r2SCAN meta-GGA gives the BaGa(BO3)F2(0001) surface (P63/m) (top layer F, then Ba and, on the other side, top layer GaBO3, then F) a mean surface energy of 0.62 J/m², a filled surface states above valence top of 0.39 eV and a mean tensile surface stress averaged over directions of 1.0 N/m. r2SCAN meta-GGA predicts that the (103) surface of BaMg2InGa (I4mm) (ending in Mg over Ga and, on the other side, ending in Mg over In) has a mean surface energy of 0.70 J/m² and a mean tensile surface stress averaged over directions of 0.0 N/m.